Calculated properties

| Crystal | Symmetry | Functional | Result |
|---|---|---|---|
| C₆H₈Mn₃O₁₀P₂ | P2₁/c, no. 14 | r2SCAN+rVV10 shifted to the HSE06 gap | direct absorption onset at α = 1 μm⁻¹ 5.08 eV; computed absorption onset relative to the band gap 0.58 eV; direct absorption onset at α = 10 μm⁻¹ 7.01 eV; linear absorption coefficient (direct transitions, 589 nm) 0.00 per μm; ideal PCE at 0.5 μm absorber thickness (direct transitions only) 0.0 % |
| BaCdBi₂ | I4/mmm, no. 139 | r2SCAN+rVV10 | enthalpy of formation -0.7 eV per atom |